Computed values

Task: estimate the PET-OMat-S+D3(BJ) (machine-learned potential) result for monoclinic scandium orthoniobate in C2/m, No. 12.
Answer: VRH shear modulus G 49.56 GPa, polycrystalline Young's modulus (Hill) 134.3 GPa, Poisson's ratio from the Hill-averaged bulk and shear moduli 0.355, aggregate compressional wave velocity VP 7.423 km s⁻¹, isotropic aggregate VS 3.523 km s⁻¹ and θD from the mean sound velocity 489.7 K

Q: What does PBEsol give for tetragonal WMoSn in I4/mmm, No. 139 (ε_biax = +1% in the (001) plane, all other strains zero)?
A: The DOS near EF (about ±0.2 eV) is 0.360 states/eV per atom, the elastic strain energy is 4.747 meV per atom and the average of the two in-plane principal stresses (tension taken as positive) is 3.936 GPa.

Q: What does PBEsol give for monoclinic Y3In3Bi2O14 in C2, No. 5?
A: The maximum zone-centre phonon frequency ω_max of the modelled cell is 703.9 cm-1.

Task: estimate the HSE06 result for cubic RbSrMgIn in F-43m, No. 216 (in the BaSrMgIn lattice).
Answer: DOS near EF (about ±0.2 eV) 0.780 states/eV per atom and Fermi-surface average of vF 5.039 10⁵ m/s

Q: What does r2SCAN+rVV10 give for trigonal germanium ditelluride in P-3m1, No. 164 (in the SiTe2 lattice)?
A: The DOS near EF (about ±0.2 eV) is 0.595 states/eV per atom and the Fermi-surface average of vF is 6.086 10⁵ m/s.

Task: estimate the M05 result for InAl2P3 in Imm2 (-1.2% biaxial strain in the (001) plane).
Answer: computed VBM–CBM gap 3.22 eV

Task: estimate the mBEEF result for tetragonal LuAu4 in I4/mmm, No. 139.
Answer: mean atomic volume 19.2 Å³ per atom

Q: What does PBEsol give for cubic Zr3VRu4 in Im-3m, No. 229?
A: The bulk modulus B is 208 GPa.

Q: What does PET-OMat-S (machine-learned potential) give for Ta2CrFe in Fm-3m (+2% biaxial strain in the (001) plane)?
A: The mean atomic volume is 14.9 Å³ per atom.

Q: What does SCAN0 give for tetragonal Cs2MoOCl5 in I4mm, No. 107?
A: The largest local magnetic moment (spin contribution) is 0.918 Bohr magnetons.

Q: What does r2SCAN give for trigonal Mo3SSe3Te2 in P3m1, No. 156 (remark: doubtful: it includes the strain energy of another functional's geometry)?
A: The E_form is -0.39 eV per atom.

Task: estimate the SevenNet-l3i5 (machine-learned potential) result for tetragonal Heusler FeRh2Sb (remark: without LO-TO splitting).
Answer: highest Γ-point phonon frequency 171 cm-1